Heusler MgNi2In: calculated and measured properties

Lattice constant a: calculated: DFT-PBE 6.191 Å; DFT-PBEsol 6.098 Å; DFT-r2SCAN 6.118 Å | experiment: 6.167 Å (Cu2MnAl type)